Simulation summary

According to r²SCAN, CuMgY (C2/m) has a shear modulus of 20.0 GPa, an elastic modulus of 53.8 GPa, a negative ratio of transverse to axial strain of 0.35, a crystallographic density Dx of 4.50 g cm⁻³, an inverse volume compressibility of 58.7 GPa and a universal anisotropy index A^U of 5.2.
According to r²SCAN, AgAu3Ba2Zn4 (P-4m2) has a Fermi-level density of states of 0.43 per eV per atom.